Relaxed structures from a DFT study of W on Si's site at the C core of the basal 90° Shockley partial in SiC (P63mc)

They can include metastable forms and reference structures, such as a clean host or a free molecule. Learned potentials proposed many of the starting structures, and made any amorphous part.

The defect in the dipole's cell (C448Si447W, charge +2), relaxed in r2SCAN:
896
Lattice="19.5527 -20.1928 -1.5565 17.7566 20.1928 1.5522 0 0 12.3107" pbc="T T T"
C 10.56 -2.952 -0.063
Si 8.801 -2.487 -0.116
C 17.586 -17.963 0
Si 19.374 -17.34 0.008
C 19.459 -15.448 0.004
Si 15.94 -14.792 -0.002
Si 21.244 -14.821 0.005
C 15.97 -12.901 -0.006
C 21.285 -12.921 -0.003
Si 14.204 -12.272 -0.009
Si 19.511 -12.285 -0.004
Si 24.851 -12.305 -0.011
C 14.2 -10.395 -0.014
C 19.518 -10.393 -0.009
C 24.864 -10.397 -0.009
Si 12.425 -9.787 -0.015
Si 17.739 -9.762 -0.012
Si 23.08 -9.753 -0.008
Si 28.431 -9.754 -0.012
C 12.402 -7.907 -0.023
C 17.714 -7.868 -0.017
C 23.072 -7.844 -0.01
C 28.439 -7.828 -0.006
Si 8.877 -7.368 -0.027
Si 14.162 -7.273 -0.022
Si 19.484 -7.238 -0.014
Si 24.854 -7.195 -0.008
Si 30.232 -7.2 -0.013
C 8.872 -5.509 -0.049
C 14.109 -5.387 -0.028
C 19.427 -5.347 -0.018
C 24.824 -5.285 -0.005
C 30.258 -5.285 -0.016
Si 5.392 -4.851 0.002
Si 10.61 -4.849 -0.042
Si 15.859 -4.739 -0.024
Si 21.194 -4.704 -0.016
Si 32.079 -4.685 -0.004
Si 26.614 -4.615 0.032
C 5.479 -2.961 0.018
C 15.74 -2.844 -0.027
C 21.075 -2.809 -0.021
C 32.164 -2.78 -0.007
Si 3.785 -2.254 0.037
Si 13.952 -2.238 -0.034
Si 19.256 -2.195 -0.021
Si 24.637 -2.115 0.008
Si 30.374 -2.104 -0.022
C 19.044 -0.31 -0.02
C 36.023 -0.302 0.008
Si 0.509 0.324 0.03
C 26.56 -2.682 0.092
C 4.091 -0.355 0.1
Si 5.956 0.231 0.225
Si 27.17 0.536 0.371
Si 9.18 0.218 1.298
C 8.011 -3.086 1.434
Si 25.077 0.533 1.399
C 8.941 2.101 1.445
C 22.125 -15.469 1.547
C 16.81 -15.43 1.538
Si 18.586 -14.806 1.54
Si 23.919 -14.849 1.54
C 13.326 -12.879 1.531
C 18.624 -12.91 1.535
C 23.956 -12.941 1.532
Si 16.855 -12.278 1.532
Si 22.177 -12.293 1.535
C 11.546 -10.408 1.525
C 16.856 -10.393 1.526
C 22.189 -10.394 1.531
C 27.538 -10.406 1.527
Si 9.77 -9.814 1.526
Si 15.08 -9.771 1.524
Si 20.405 -9.759 1.529
Si 25.757 -9.751 1.53
C 9.758 -7.945 1.516
C 15.054 -7.884 1.516
C 20.386 -7.86 1.525
C 25.759 -7.831 1.531
Si 11.516 -7.313 1.514
Si 16.817 -7.251 1.52
Si 22.162 -7.223 1.527
Si 27.545 -7.183 1.537
C 6.233 -5.485 1.538
C 11.481 -5.433 1.503
C 16.758 -5.363 1.515
C 22.111 -5.329 1.525
C 27.553 -5.266 1.548
Si 7.998 -4.927 1.49
Si 13.22 -4.771 1.507
Si 18.516 -4.722 1.518
Si 23.886 -4.674 1.531
Si 29.382 -4.652 1.537
C 13.114 -2.873 1.5
C 18.392 -2.828 1.515
C 23.768 -2.781 1.531
C 29.454 -2.756 1.539
Si 11.335 -2.285 1.485
Si 16.588 -2.211 1.513
Si 21.931 -2.174 1.523
Si 33.117 -2.17 1.537
C 10.999 -0.397 1.455
C 16.355 -0.325 1.52
C 21.686 -0.292 1.519
C 33.367 -0.278 1.511
Si 14.527 0.293 1.527
Si 19.889 0.329 1.523
Si 35.167 0.339 1.538
Si 29.929 0.396 1.53
C 14.379 2.185 1.523
C 19.723 2.221 1.527
C 24.912 2.385 1.548
Si 10.746 2.77 1.502
Si 16.158 2.827 1.526
Si 21.47 2.863 1.531
C 10.684 4.664 1.521
C 16.068 4.716 1.531
C 21.395 4.747 1.54
C 31.923 4.782 1.55
Si 7.055 5.32 1.524
Si 12.474 5.327 1.529
Si 17.841 5.357 1.535
Si 23.147 5.399 1.549
C 7.079 7.232 1.532
C 12.443 7.233 1.535
C 17.797 7.251 1.541
C 23.117 7.278 1.548
C 28.426 7.322 1.544
Si 10.657 7.866 1.537
Si 16.015 7.875 1.541
Si 21.34 7.88 1.545
Si 26.65 7.91 1.55
C 10.657 9.778 1.543
C 16.005 9.768 1.545
C 21.323 9.758 1.546
C 26.641 9.773 1.541
Si 14.229 10.409 1.546
Si 19.553 10.39 1.547
Si 24.864 10.37 1.545
C 24.859 12.241 1.544
C 20.24 -17.981 1.552
C 2.885 -2.876 1.566
Si 6.324 -2.391 1.583
Si 27.659 -2.09 1.609
C 1.357 -0.319 1.57
Si 3.159 0.299 1.599
C 3.364 2.189 1.573
C 30.086 2.29 1.563
Si 5.182 2.798 1.577
Si 31.861 2.896 1.552
Si 26.664 2.989 1.602
C 5.255 4.693 1.552
C 26.666 4.845 1.574
Si 28.427 5.457 1.551
C 14.249 12.313 1.552
C 19.563 12.281 1.553
Si 16.037 12.932 1.553
Si 21.336 12.882 1.553
C 16.093 14.826 1.559
C 21.377 14.766 1.56
Si 17.886 15.448 1.563
C 18.007 17.346 1.573
Si 16.256 17.996 1.566
C 28.157 -0.238 1.739
C 6.69 -0.551 1.86
C 8.199 -0.559 2.588
Si 8.774 -2.381 2.944
C 12.407 -7.915 3.048
C 8.868 -5.497 3.036
C 14.114 -5.395 3.041
Si 10.601 -4.832 3.038
C 10.546 -2.927 3.03
C 15.742 -2.845 3.047
Si 13.949 -2.243 3.044
Si 24.678 -2.119 3.04
C 19.03 -0.313 3.049
C 24.406 -0.238 2.996
C 30.824 -0.246 3.021
Si 17.232 0.314 3.05
Si 22.552 0.359 3.038
Si 7.916 2.736 3.01
C 7.952 4.646 3.039
C 17.583 -17.963 3.081
Si 19.372 -17.341 3.09
C 19.458 -15.449 3.082
Si 15.951 -14.779 3.076
Si 21.243 -14.823 3.084
C 15.977 -12.893 3.072
C 21.284 -12.922 3.076
Si 14.207 -12.274 3.07
Si 19.51 -12.286 3.074
Si 24.854 -12.308 3.069
C 14.202 -10.397 3.064
C 19.518 -10.394 3.069
C 24.865 -10.399 3.069
Si 12.427 -9.791 3.06
Si 17.738 -9.763 3.065
Si 23.081 -9.754 3.069
Si 28.431 -9.754 3.068
C 17.712 -7.869 3.06
C 23.072 -7.844 3.067
C 28.439 -7.828 3.077
Si 8.876 -7.36 3.055
Si 14.164 -7.277 3.051
Si 19.483 -7.239 3.062
Si 24.854 -7.197 3.069
Si 30.232 -7.2 3.079
C 19.424 -5.349 3.059
C 24.827 -5.288 3.067
C 30.26 -5.285 3.089
Si 5.388 -4.842 3.09
Si 15.86 -4.741 3.051
Si 21.191 -4.706 3.062
Si 32.085 -4.692 3.082
Si 26.618 -4.618 3.076
C 5.466 -2.961 3.119
C 21.068 -2.814 3.059
C 32.184 -2.798 3.089
C 26.568 -2.687 3.079
Si 3.762 -2.258 3.116
Si 19.251 -2.197 3.055
Si 30.412 -2.108 3.076
C 13.638 -0.36 3.075
C 36.009 -0.301 3.09
Si 11.754 0.229 3.098
Si 0.508 0.321 3.115
Si 32.568 0.363 3.062
C 6.061 2.124 3.106
C 11.647 2.125 3.054
C 17.068 2.207 3.058
C 22.354 2.245 3.072
C 32.716 2.257 3.086
C 27.529 2.377 3.149
Si 2.49 2.831 3.118
Si 13.451 2.791 3.062
Si 18.827 2.844 3.063
Si 24.072 2.927 3.097
Si 34.489 2.873 3.09
Si 29.279 2.999 3.097
C 13.374 4.685 3.066
C 18.74 4.73 3.072
C 24.031 4.798 3.099
C 29.302 4.852 3.086
Si 9.759 5.291 3.062
Si 15.16 5.341 3.071
Si 20.502 5.371 3.078
Si 25.783 5.441 3.108
Si 31.071 5.438 3.087
C 9.758 7.212 3.073
C 15.121 7.242 3.077
C 20.461 7.259 3.082
C 25.769 7.308 3.092
Si 7.978 7.871 3.075
Si 13.335 7.869 3.078
Si 18.683 7.877 3.08
Si 23.992 7.895 3.087
Si 29.31 7.918 3.084
C 13.33 9.772 3.083
C 18.668 9.763 3.085
C 23.979 9.763 3.084
Si 11.552 10.427 3.083
Si 16.896 10.401 3.085
Si 22.204 10.377 3.086
C 11.566 12.348 3.088
C 16.914 12.298 3.091
C 22.205 12.257 3.09
Si 23.976 12.84 3.086
Si 18.692 12.914 3.093
Si 13.364 12.957 3.089
C 18.747 14.806 3.101
C 13.41 14.855 3.093
Si 20.528 15.417 3.103
Si 15.219 15.47 3.098
C 15.331 17.369 3.102
Si 18.907 17.976 3.114
C 3.952 -0.356 3.155
Si 5.726 0.236 3.224
Si 27.877 0.565 3.445
Si 8.295 0.214 4.344
C 8.035 -3.026 4.523
Si 29.972 0.542 4.478
C 8.786 2.078 4.519
C 20.241 -17.979 4.634
C 22.126 -15.468 4.627
C 16.808 -15.432 4.616
Si 23.921 -14.851 4.62
Si 18.585 -14.807 4.62
C 13.323 -12.887 4.609
C 18.623 -12.911 4.614
C 23.956 -12.942 4.611
Si 16.855 -12.278 4.611
Si 22.177 -12.294 4.613
C 11.549 -10.409 4.601
C 16.856 -10.393 4.606
C 22.189 -10.395 4.609
C 27.537 -10.408 4.605
Si 9.771 -9.818 4.601
Si 15.081 -9.771 4.601
Si 20.406 -9.759 4.607
Si 25.758 -9.75 4.608
C 9.762 -7.953 4.589
C 15.053 -7.884 4.593
C 20.387 -7.858 4.602
C 25.757 -7.829 4.609
Si 11.521 -7.325 4.583
Si 16.817 -7.252 4.597
Si 22.165 -7.221 4.605
Si 27.541 -7.174 4.615
C 6.246 -5.477 4.615
C 11.496 -5.455 4.567
C 16.759 -5.365 4.591
C 22.118 -5.324 4.602
C 27.531 -5.242 4.627
Si 8.006 -4.891 4.57
Si 13.238 -4.796 4.584
Si 18.516 -4.724 4.596
Si 23.897 -4.667 4.603
Si 29.336 -4.6 4.613
C 13.165 -2.911 4.581
C 18.395 -2.83 4.593
C 23.802 -2.766 4.593
C 29.336 -2.627 4.611
Si 11.403 -2.366 4.593
Si 6.355 -2.317 4.645
Si 16.597 -2.214 4.587
Si 21.942 -2.173 4.592
Si 33.129 -2.171 4.621
C 16.385 -0.328 4.583
C 21.686 -0.293 4.566
C 33.369 -0.279 4.619
Si 14.577 0.292 4.581
Si 19.888 0.328 4.579
Si 35.168 0.339 4.635
Si 25.117 0.386 4.595
C 14.393 2.184 4.588
C 19.719 2.22 4.599
C 24.958 2.284 4.629
C 30.144 2.392 4.626
Si 10.681 2.696 4.58
Si 16.164 2.829 4.596
Si 21.464 2.863 4.607
Si 31.894 2.939 4.626
C 10.654 4.624 4.601
C 5.259 4.685 4.638
C 16.071 4.716 4.606
C 21.393 4.748 4.616
C 26.663 4.832 4.65
C 31.943 4.811 4.625
Si 7.061 5.304 4.603
Si 12.456 5.306 4.604
Si 17.843 5.358 4.611
Si 23.141 5.412 4.625
Si 28.427 5.446 4.634
C 7.081 7.224 4.612
C 12.435 7.221 4.613
C 17.798 7.252 4.618
C 23.113 7.286 4.625
C 28.426 7.316 4.625
Si 10.654 7.864 4.612
Si 16.015 7.875 4.616
Si 21.338 7.884 4.622
Si 26.65 7.908 4.628
C 10.656 9.777 4.62
C 16.005 9.768 4.622
C 21.322 9.761 4.624
C 26.641 9.77 4.618
Si 14.229 10.411 4.622
Si 19.552 10.392 4.625
Si 24.864 10.371 4.622
C 24.86 12.243 4.622
C 14.248 12.316 4.627
C 19.563 12.282 4.631
Si 16.036 12.933 4.63
Si 21.335 12.884 4.631
C 16.092 14.827 4.636
C 21.374 14.768 4.64
Si 17.885 15.45 4.641
Si 16.252 17.996 4.645
C 2.88 -2.871 4.654
Si 27.376 -2.063 4.674
C 1.358 -0.319 4.671
Si 3.163 0.297 4.707
C 3.37 2.185 4.666
Si 5.194 2.787 4.663
Si 26.67 2.971 4.676
C 18.004 17.35 4.652
C 10.998 -0.532 4.774
C 6.568 -0.415 4.757
C 26.892 -0.232 4.798
C 9.483 -0.566 5.492
Si 8.968 -2.401 5.971
C 15.97 -12.901 6.149
Si 14.206 -12.273 6.146
Si 24.853 -12.308 6.147
C 14.203 -10.397 6.141
C 19.518 -10.393 6.146
C 24.865 -10.4 6.147
Si 12.427 -9.792 6.139
Si 17.738 -9.762 6.143
Si 23.081 -9.754 6.147
Si 28.432 -9.754 6.143
C 12.406 -7.915 6.129
C 17.713 -7.868 6.138
C 23.072 -7.844 6.145
C 28.439 -7.828 6.149
Si 8.878 -7.37 6.124
Si 14.166 -7.281 6.133
Si 19.484 -7.238 6.14
Si 24.854 -7.195 6.147
Si 30.232 -7.199 6.142
C 8.884 -5.514 6.098
C 14.12 -5.4 6.128
C 19.426 -5.348 6.136
C 30.258 -5.285 6.139
Si 10.638 -4.895 6.123
Si 15.867 -4.746 6.131
Si 21.194 -4.705 6.139
C 10.645 -3.058 6.119
C 15.764 -2.853 6.13
C 21.076 -2.81 6.133
C 32.165 -2.78 6.149
Si 13.986 -2.251 6.122
Si 19.258 -2.197 6.131
Si 30.374 -2.104 6.133
C 13.787 -0.36 6.129
C 19.05 -0.312 6.127
C 24.228 -0.261 6.097
C 30.647 -0.214 6.086
Si 12.006 0.236 6.142
Si 17.244 0.314 6.126
Si 22.485 0.349 6.118
Si 32.501 0.374 6.135
C 11.694 2.127 6.106
C 17.07 2.206 6.134
C 22.344 2.244 6.143
Si 7.95 2.731 6.104
Si 13.477 2.807 6.121
Si 18.83 2.842 6.141
C 7.963 4.644 6.138
C 13.385 4.696 6.14
C 18.742 4.729 6.149
Si 9.764 5.296 6.137
Si 15.168 5.347 6.144
C 9.76 7.216 6.15
Si 13.338 7.87 6.15
C 17.585 -17.962 6.157
Si 19.373 -17.339 6.168
C 19.459 -15.447 6.161
Si 15.94 -14.792 6.153
Si 21.244 -14.821 6.162
C 21.284 -12.921 6.153
Si 19.51 -12.285 6.151
C 24.824 -5.285 6.15
Si 5.395 -4.831 6.151
Si 32.079 -4.685 6.152
Si 26.614 -4.615 6.187
C 5.479 -2.939 6.169
C 26.559 -2.682 6.247
Si 3.778 -2.247 6.197
Si 24.636 -2.115 6.163
C 36.024 -0.302 6.174
Si 0.512 0.323 6.202
C 6.105 2.133 6.223
C 32.703 2.259 6.164
C 27.516 2.353 6.228
Si 2.49 2.832 6.2
Si 24.066 2.931 6.15
Si 29.27 2.947 6.18
Si 34.485 2.87 6.172
C 24.028 4.8 6.157
C 29.295 4.821 6.172
Si 20.503 5.37 6.155
Si 25.783 5.438 6.181
Si 31.064 5.426 6.165
C 15.124 7.245 6.153
C 20.462 7.259 6.16
C 25.768 7.306 6.168
Si 7.979 7.869 6.152
Si 18.684 7.878 6.158
Si 23.992 7.895 6.164
Si 29.311 7.919 6.16
C 13.333 9.771 6.158
C 18.669 9.764 6.162
C 23.979 9.763 6.161
Si 11.555 10.423 6.159
Si 16.896 10.402 6.162
Si 22.206 10.38 6.163
C 11.572 12.337 6.166
C 16.914 12.299 6.168
C 22.209 12.261 6.167
Si 23.982 12.847 6.163
Si 18.692 12.915 6.171
Si 13.366 12.954 6.169
C 18.746 14.807 6.179
C 13.416 14.852 6.175
Si 20.526 15.421 6.183
Si 15.222 15.469 6.177
C 15.338 17.368 6.185
Si 18.903 17.978 6.2
C 4.053 -0.352 6.271
Si 5.902 0.242 6.32
Si 27.169 0.536 6.526
Si 9.451 0.207 7.28
C 8.065 -3.039 7.526
Si 8.022 -4.906 7.617
Si 11.4 -2.314 7.638
Si 25.076 0.532 7.554
C 8.992 2.087 7.577
Si 10.782 2.784 7.639
C 20.242 -17.978 7.711
C 22.126 -15.467 7.704
C 16.809 -15.429 7.693
Si 23.921 -14.85 7.697
Si 18.584 -14.804 7.696
C 13.327 -12.88 7.686
C 18.623 -12.909 7.69
C 23.956 -12.942 7.688
Si 16.855 -12.278 7.687
Si 22.177 -12.293 7.691
C 11.549 -10.409 7.681
C 16.856 -10.393 7.682
C 22.189 -10.394 7.687
C 27.539 -10.406 7.682
Si 9.771 -9.819 7.679
Si 15.08 -9.772 7.681
Si 20.405 -9.759 7.685
Si 25.758 -9.75 7.685
C 9.762 -7.953 7.666
C 15.054 -7.886 7.675
C 20.385 -7.859 7.681
C 25.759 -7.831 7.686
Si 11.526 -7.333 7.674
Si 16.818 -7.253 7.677
Si 22.162 -7.223 7.683
Si 27.545 -7.183 7.692
C 6.25 -5.469 7.683
C 11.504 -5.467 7.669
C 16.762 -5.366 7.673
C 22.111 -5.329 7.681
C 27.553 -5.265 7.704
Si 13.237 -4.787 7.665
Si 18.52 -4.724 7.675
Si 23.886 -4.674 7.686
Si 29.382 -4.652 7.692
C 2.893 -2.871 7.731
C 13.162 -2.891 7.665
C 18.404 -2.831 7.672
C 23.768 -2.781 7.686
C 29.454 -2.756 7.694
Si 6.363 -2.389 7.704
Si 16.608 -2.215 7.67
Si 21.931 -2.175 7.678
Si 33.117 -2.17 7.694
C 11.188 -0.412 7.665
C 1.379 -0.318 7.75
C 16.405 -0.327 7.674
C 21.685 -0.293 7.674
C 33.367 -0.278 7.668
Si 14.611 0.298 7.67
Si 19.888 0.328 7.677
Si 35.166 0.339 7.698
Si 29.928 0.396 7.685
C 3.375 2.188 7.747
C 14.399 2.19 7.665
C 19.722 2.22 7.681
C 30.086 2.29 7.718
C 24.911 2.384 7.703
Si 5.194 2.788 7.74
Si 16.17 2.833 7.673
Si 21.469 2.863 7.686
Si 31.86 2.896 7.707
C 5.262 4.685 7.72
C 10.697 4.673 7.672
C 16.074 4.72 7.683
C 21.395 4.747 7.695
C 26.666 4.845 7.73
C 31.923 4.782 7.705
Si 7.063 5.307 7.678
Si 12.483 5.335 7.679
Si 17.846 5.36 7.688
Si 23.147 5.399 7.704
Si 28.427 5.457 7.706
C 7.082 7.224 7.692
C 12.447 7.238 7.69
C 17.799 7.253 7.695
C 23.116 7.278 7.703
C 28.426 7.323 7.699
Si 10.659 7.868 7.689
Si 16.017 7.878 7.693
Si 21.34 7.882 7.699
Si 26.65 7.908 7.705
C 10.657 9.779 7.698
C 16.006 9.77 7.699
C 21.325 9.76 7.701
C 26.641 9.77 7.695
Si 14.23 10.41 7.699
Si 19.554 10.392 7.702
Si 24.864 10.371 7.699
C 24.861 12.241 7.698
C 14.249 12.314 7.706
C 19.566 12.284 7.708
Si 16.037 12.933 7.708
Si 21.339 12.888 7.707
C 16.093 14.827 7.716
C 21.38 14.774 7.716
Si 17.886 15.449 7.721
C 18.006 17.348 7.737
Si 16.256 17.996 7.727
Si 27.659 -2.09 7.764
Si 3.193 0.3 7.783
Si 26.663 2.989 7.758
C 28.156 -0.238 7.894
C 6.786 -0.55 7.957
C 8.263 -0.544 8.554
Si 8.81 -2.45 9.08
Si 7.968 2.715 9.13
C 17.581 -17.961 9.235
Si 19.369 -17.337 9.243
C 19.456 -15.446 9.237
Si 15.95 -14.778 9.231
Si 21.241 -14.819 9.238
C 15.977 -12.893 9.228
C 21.283 -12.92 9.23
Si 14.207 -12.274 9.226
Si 19.509 -12.284 9.229
Si 24.855 -12.308 9.222
C 14.203 -10.398 9.221
C 19.517 -10.393 9.225
C 24.866 -10.399 9.224
Si 12.428 -9.793 9.22
Si 17.738 -9.763 9.222
Si 23.081 -9.754 9.225
Si 28.431 -9.752 9.223
C 12.409 -7.918 9.214
C 17.712 -7.869 9.217
C 23.072 -7.844 9.222
C 28.439 -7.827 9.232
Si 8.878 -7.366 9.199
Si 14.166 -7.278 9.213
Si 19.483 -7.239 9.219
Si 24.854 -7.196 9.224
Si 30.232 -7.2 9.235
C 8.875 -5.503 9.172
C 14.119 -5.393 9.208
C 19.425 -5.349 9.217
C 24.826 -5.288 9.223
C 30.26 -5.285 9.244
Si 10.616 -4.853 9.186
Si 5.398 -4.848 9.234
Si 15.867 -4.743 9.211
Si 21.192 -4.707 9.219
Si 32.085 -4.692 9.237
Si 26.617 -4.618 9.232
C 10.57 -2.956 9.164
C 15.76 -2.848 9.21
C 21.07 -2.815 9.216
C 32.183 -2.799 9.244
C 26.567 -2.687 9.234
Si 13.98 -2.241 9.204
Si 19.256 -2.198 9.215
Si 24.677 -2.119 9.196
Si 30.411 -2.108 9.232
C 13.761 -0.349 9.216
C 19.038 -0.314 9.211
C 36.013 -0.3 9.249
C 24.405 -0.238 9.151
C 30.822 -0.247 9.176
Si 11.964 0.267 9.18
Si 17.246 0.316 9.215
Si 22.55 0.359 9.195
Si 32.565 0.364 9.218
C 11.712 2.159 9.191
C 17.07 2.209 9.215
C 22.352 2.245 9.228
C 32.714 2.258 9.241
Si 13.499 2.819 9.206
Si 18.829 2.845 9.219
Si 34.487 2.874 9.245
C 7.979 4.63 9.2
C 13.396 4.706 9.219
C 18.742 4.731 9.227
C 29.302 4.852 9.242
Si 9.777 5.302 9.208
Si 15.176 5.354 9.224
Si 20.503 5.372 9.233
Si 31.071 5.438 9.243
C 9.762 7.218 9.227
C 15.128 7.251 9.232
C 20.462 7.26 9.237
C 25.769 7.308 9.248
Si 7.98 7.872 9.229
Si 13.341 7.877 9.23
Si 18.684 7.879 9.235
Si 23.992 7.895 9.242
Si 29.311 7.917 9.239
C 13.332 9.777 9.238
C 18.669 9.765 9.239
C 23.979 9.763 9.238
Si 11.553 10.429 9.237
Si 16.897 10.402 9.24
Si 22.207 10.38 9.24
C 11.566 12.349 9.244
C 16.915 12.3 9.246
C 22.211 12.263 9.244
Si 23.984 12.849 9.237
Si 18.694 12.916 9.248
Si 13.364 12.957 9.244
C 13.41 14.856 9.249
C 5.496 -2.96 9.252
Si 3.795 -2.256 9.272
C 4.087 -0.356 9.343
Si 0.514 0.324 9.276
C 6.124 2.113 9.281
C 27.528 2.377 9.305
Si 2.492 2.834 9.278
Si 24.071 2.926 9.252
Si 29.279 2.999 9.252
C 24.03 4.798 9.254
Si 25.783 5.44 9.263
C 18.75 14.808 9.257
Si 20.532 15.421 9.259
Si 15.218 15.47 9.254
C 15.33 17.369 9.26
Si 18.913 17.978 9.278
Si 5.921 0.231 9.394
Si 27.877 0.565 9.6
W 9.067 0.197 10.32
C 8.038 -3.091 10.65
Si 29.971 0.542 10.634
C 9.759 -7.947 10.744
Si 11.518 -7.319 10.745
C 11.487 -5.439 10.733
Si 8.005 -4.937 10.711
Si 13.228 -4.779 10.739
C 13.132 -2.883 10.732
C 23.802 -2.766 10.75
Si 11.361 -2.312 10.706
Si 21.943 -2.172 10.749
C 11.037 -0.42 10.685
C 21.686 -0.293 10.725
Si 19.888 0.329 10.742
C 8.912 2.135 10.713
Si 10.812 2.782 10.733
C 20.24 -17.978 10.78
Si 22.041 -17.356 10.789
C 22.125 -15.465 10.776
C 16.807 -15.432 10.772
Si 18.584 -14.806 10.775
Si 23.92 -14.847 10.769
C 13.322 -12.886 10.765
C 18.623 -12.91 10.769
C 23.956 -12.94 10.762
Si 16.855 -12.277 10.767
Si 22.177 -12.292 10.767
C 11.547 -10.408 10.759
C 16.856 -10.392 10.762
C 22.189 -10.394 10.764
C 27.538 -10.407 10.758
Si 9.771 -9.815 10.757
Si 15.08 -9.77 10.759
Si 20.406 -9.758 10.762
Si 25.758 -9.749 10.763
C 15.054 -7.882 10.753
C 20.388 -7.858 10.759
C 25.757 -7.828 10.764
Si 16.817 -7.252 10.755
Si 22.165 -7.22 10.761
Si 27.541 -7.174 10.771
C 6.24 -5.49 10.766
C 16.759 -5.364 10.752
C 22.118 -5.324 10.758
C 27.531 -5.241 10.782
Si 18.517 -4.723 10.754
Si 23.898 -4.667 10.759
Si 29.336 -4.6 10.769
C 2.895 -2.871 10.802
C 18.397 -2.83 10.753
C 29.335 -2.627 10.766
Si 6.369 -2.394 10.802
Si 16.6 -2.212 10.751
Si 33.127 -2.171 10.775
Si 27.376 -2.063 10.83
C 1.388 -0.318 10.818
C 16.393 -0.324 10.755
C 33.367 -0.279 10.773
Si 14.594 0.302 10.754
Si 35.164 0.34 10.788
Si 25.117 0.386 10.751
C 3.386 2.188 10.818
C 14.402 2.194 10.75
C 19.718 2.221 10.758
C 24.958 2.284 10.784
C 30.144 2.392 10.782
Si 5.212 2.782 10.82
Si 16.173 2.834 10.756
Si 21.463 2.864 10.764
Si 31.893 2.939 10.781
Si 26.67 2.971 10.831
C 5.268 4.681 10.79
C 10.684 4.666 10.752
C 16.077 4.722 10.763
C 21.393 4.749 10.771
C 26.663 4.832 10.806
C 31.942 4.811 10.781
Si 7.068 5.301 10.755
Si 12.487 5.333 10.759
Si 17.847 5.361 10.767
Si 23.141 5.412 10.781
Si 28.427 5.446 10.79
C 7.085 7.221 10.764
C 12.444 7.236 10.768
C 17.8 7.254 10.773
C 23.113 7.286 10.78
C 28.426 7.316 10.78
Si 10.658 7.87 10.767
Si 16.019 7.879 10.772
Si 21.338 7.884 10.777
Si 26.651 7.908 10.784
C 10.658 9.78 10.775
C 16.006 9.771 10.778
C 21.323 9.761 10.778
C 26.641 9.771 10.773
Si 14.23 10.413 10.778
Si 19.553 10.392 10.78
Si 24.864 10.37 10.776
C 24.861 12.243 10.774
C 14.249 12.317 10.783
C 19.565 12.283 10.785
Si 16.037 12.933 10.785
Si 21.338 12.884 10.785
C 16.093 14.828 10.792
C 21.381 14.769 10.793
Si 17.887 15.45 10.797
C 18.006 17.35 10.81
Si 16.253 17.997 10.802
Si 3.209 0.3 10.859
C 26.892 -0.232 10.953
C 6.865 -0.525 11.062
C 8.399 -0.617 11.916
C 30.646 -0.214 12.241
C 13.703 -0.348 12.272
C 24.229 -0.261 12.253
Si 11.891 0.267 12.264
Si 17.234 0.316 12.296
Si 22.486 0.35 12.275
Si 32.5 0.374 12.29
C 11.697 2.157 12.272
C 17.067 2.208 12.298
C 22.344 2.245 12.299
C 32.703 2.259 12.32
Si 7.953 2.755 12.298
Si 13.487 2.813 12.289
Si 18.828 2.843 12.3
Si 24.066 2.931 12.306
Si 29.27 2.947 12.335
Si 34.484 2.871 12.326
C 7.969 4.652 12.29
C 13.389 4.701 12.298
C 18.741 4.73 12.307
C 24.028 4.8 12.313
C 29.295 4.821 12.328
Si 9.771 5.306 12.299
Si 15.171 5.35 12.303
Si 20.503 5.37 12.311
Si 25.783 5.438 12.337
Si 31.064 5.426 12.321
C 9.762 7.22 12.305
C 15.126 7.248 12.309
C 20.461 7.259 12.315
C 25.768 7.307 12.324
Si 7.979 7.872 12.306
Si 13.34 7.874 12.31
Si 18.684 7.877 12.314
Si 23.992 7.895 12.32
Si 29.31 7.919 12.317
C 13.334 9.773 12.315
C 18.669 9.764 12.318
C 23.979 9.763 12.316
Si 11.555 10.423 12.316
Si 16.897 10.402 12.318
Si 22.205 10.376 12.318
C 11.572 12.337 12.322
C 16.914 12.3 12.324
C 22.206 12.256 12.322
Si 23.978 12.836 12.317
Si 18.694 12.915 12.326
Si 13.366 12.954 12.324
C 18.749 14.807 12.333
C 13.416 14.852 12.33
Si 20.532 15.419 12.336
Si 15.222 15.469 12.332
C 15.336 17.367 12.339
C 6.127 2.123 12.366
C 27.516 2.353 12.383
Si 18.915 17.978 12.35
